crystal, system, method, remark, lowest formation energy of an interfacial Rh vacancy (against bulk Rh) [eV], lowest formation energy of an interfacial Rh interstitial (against bulk Rh) [eV]
the coincidence interface of Rh(111) with β-Si3N4(0001), "matched at 25:3 surface cells, rotated by 30°, Si3N4 strained by 2% and 2%", DFT-r2SCAN, an idealized interface, 0.78, 1.30
the coincidence interface of Rh(111) with Si-terminated 3C-SiC(111), "matched at 4:3 surface cells, rotated by 30°, SiC strained by 0.7% and 0.7%", DFT-r2SCAN, an idealized interface, 1.44, 3.52
coincidence interface of Rh(111) with TiN(001), "matched at 16:11 surface cells, rotated by 4.3°, TiN strained by 2.4% and -0.8%", DFT-r2SCAN, an idealized interface, 1.12, 3.88